{"formula": "Sn2GeSi", "sg": "R3m", "case": "(11-20) surface, 4.2 Å film, hydrogen-capped", "xc": "DFT-PBEsol", "centre-to-centre vertical distance between the film's highest and lowest atoms other than hydrogen [Å]": 2.294, "closest contact distance among atoms other than hydrogen [Å]": 2.391}
{"formula": "diamond cubic Si", "sg": "Fd-3m", "case": "(111) surface, 19.0 Å film, hydrogen-capped", "xc": "DFT-PBE", "centre-to-centre vertical distance between the film's highest and lowest atoms other than hydrogen [Å]": 16.53, "closest contact distance among atoms other than hydrogen [Å]": 2.361}
{"formula": "diamond (carbon)", "case": "(110) face, H-terminated 15.1 Å slab", "xc": "DFT-PBEsol", "centre-to-centre vertical distance between the film's highest and lowest atoms other than hydrogen [Å]": 13.79, "closest contact distance among atoms other than hydrogen [Å]": 1.517}
{"formula": "zinc blende GeSi", "case": "(110) face, H-terminated 7.9 Å slab", "xc": "DFT-r2SCAN", "centre-to-centre vertical distance between the film's highest and lowest atoms other than hydrogen [Å]": 5.839, "closest contact distance among atoms other than hydrogen [Å]": 2.389}
{"formula": "orthorhombic Si₅Sn", "sg": "Imm2, No. 44", "case": "(010) face, H-terminated 5.9 Å slab", "xc": "DFT-r2SCAN", "centre-to-centre vertical distance between the film's highest and lowest atoms other than hydrogen [Å]": 4.175, "closest contact distance among atoms other than hydrogen [Å]": 2.340}
{"formula": "SnGe", "sg": "F-43m", "case": "(110) surface, 10.8 Å film, hydrogen-capped", "xc": "DFT-PBEsol", "centre-to-centre vertical distance between the film's highest and lowest atoms other than hydrogen [Å]": 8.559, "closest contact distance among atoms other than hydrogen [Å]": 2.622}
{"formula": "4H-silicon carbide", "case": "(10-10) face, H-terminated 5.4 Å slab", "xc": "DFT-r2SCAN", "centre-to-centre vertical distance between the film's highest and lowest atoms other than hydrogen [Å]": 4.406, "closest contact distance among atoms other than hydrogen [Å]": 1.871}
{"formula": "tetragonal GeSi₃Sn₂", "sg": "I-4m2, No. 119", "case": "(100) face, H-terminated 8.3 Å slab", "xc": "DFT-PBEsol", "centre-to-centre vertical distance between the film's highest and lowest atoms other than hydrogen [Å]": 6.262, "closest contact distance among atoms other than hydrogen [Å]": 2.399}
{"formula": "tetragonal Ge (germanium)", "sg": "I4/mmm, No. 139", "case": "(100) face, H-terminated 10.3 Å slab", "xc": "DFT (LDA)", "centre-to-centre vertical distance between the film's highest and lowest atoms other than hydrogen [Å]": 7.846, "closest contact distance among atoms other than hydrogen [Å]": 2.427}
{"formula": "trigonal Ge₃Sn", "sg": "P3m1, No. 156", "case": "(11-20) face, H-terminated 6.3 Å slab", "xc": "DFT-PBE", "centre-to-centre vertical distance between the film's highest and lowest atoms other than hydrogen [Å]": 4.314, "closest contact distance among atoms other than hydrogen [Å]": 2.483}
{"formula": "Sn2Ge3", "sg": "C2/m", "case": "(100) surface, 18.7 Å film, hydrogen-capped", "xc": "DFT-PBE", "centre-to-centre vertical distance between the film's highest and lowest atoms other than hydrogen [Å]": 17.61, "closest contact distance among atoms other than hydrogen [Å]": 2.475}
{"formula": "monoclinic Ge₅Sn", "sg": "C2/m, No. 12", "case": "(110) face, H-terminated 7.9 Å slab", "xc": "DFT-PBE", "centre-to-centre vertical distance between the film's highest and lowest atoms other than hydrogen [Å]": 7.323, "closest contact distance among atoms other than hydrogen [Å]": 2.463}
{"formula": "alpha-Sn", "sg": "Fd-3m", "case": "(111) surface, 15.1 Å film, hydrogen-capped", "xc": "DFT-PBEsol", "centre-to-centre vertical distance between the film's highest and lowest atoms other than hydrogen [Å]": 12.11, "closest contact distance among atoms other than hydrogen [Å]": 2.809}
{"formula": "hexagonal SiSn", "sg": "P6₃/mmc, No. 194", "case": "(0001) face, H-terminated 20.7 Å slab", "xc": "DFT-PBEsol", "centre-to-centre vertical distance between the film's highest and lowest atoms other than hydrogen [Å]": 17.81, "closest contact distance among atoms other than hydrogen [Å]": 2.342}
{"formula": "orthorhombic Ge₂Sn", "sg": "Imm2, No. 44", "case": "(010) face, H-terminated 12.8 Å slab", "xc": "DFT-PBE", "centre-to-centre vertical distance between the film's highest and lowest atoms other than hydrogen [Å]": 10.59, "closest contact distance among atoms other than hydrogen [Å]": 2.483}
{"formula": "orthorhombic Si₂Sn", "sg": "Imma, No. 74", "case": "(110) face, H-terminated 3.9 Å slab", "xc": "DFT-PBE", "centre-to-centre vertical distance between the film's highest and lowest atoms other than hydrogen [Å]": 3.444, "closest contact distance among atoms other than hydrogen [Å]": 2.349}
{"formula": "trigonal Ge₃Si₂Sn", "sg": "P3m1, No. 156", "case": "(11-20) face, H-terminated 4.1 Å slab", "xc": "DFT-PBEsol", "centre-to-centre vertical distance between the film's highest and lowest atoms other than hydrogen [Å]": 2.203, "closest contact distance among atoms other than hydrogen [Å]": 2.387}
{"formula": "rhombohedral Ge₂SiSn", "sg": "R3m, No. 160", "case": "(11-20) face, H-terminated 8.2 Å slab", "xc": "DFT-PBEsol", "centre-to-centre vertical distance between the film's highest and lowest atoms other than hydrogen [Å]": 6.405, "closest contact distance among atoms other than hydrogen [Å]": 2.391}
{"formula": "orthorhombic Ge₂Si₃Sn", "sg": "Imm2, No. 44", "case": "(010) face, H-terminated 8.1 Å slab", "xc": "DFT-PBEsol", "centre-to-centre vertical distance between the film's highest and lowest atoms other than hydrogen [Å]": 6.148, "closest contact distance among atoms other than hydrogen [Å]": 2.381}
{"formula": "orthorhombic Si₃Sn", "sg": "Pmn2₁, No. 31", "case": "(100) face, H-terminated 6.0 Å slab", "xc": "DFT-r2SCAN", "centre-to-centre vertical distance between the film's highest and lowest atoms other than hydrogen [Å]": 4.159, "closest contact distance among atoms other than hydrogen [Å]": 2.340}
{"formula": "trigonal GeSi₂Sn", "sg": "P3m1, No. 156", "case": "(11-20) face, H-terminated 8.1 Å slab", "xc": "DFT-PBEsol", "centre-to-centre vertical distance between the film's highest and lowest atoms other than hydrogen [Å]": 6.421, "closest contact distance among atoms other than hydrogen [Å]": 2.356}
{"formula": "monoclinic Ge₄Si", "sg": "C2/m, No. 12", "case": "(100) face, H-terminated 11.4 Å slab", "xc": "DFT (LDA)", "centre-to-centre vertical distance between the film's highest and lowest atoms other than hydrogen [Å]": 10.18, "closest contact distance among atoms other than hydrogen [Å]": 2.370}
{"formula": "orthorhombic GeSi₃", "sg": "Fmm2, No. 42", "case": "(100) face, H-terminated 11.7 Å slab", "xc": "DFT-PBEsol", "centre-to-centre vertical distance between the film's highest and lowest atoms other than hydrogen [Å]": 9.724, "closest contact distance among atoms other than hydrogen [Å]": 2.337}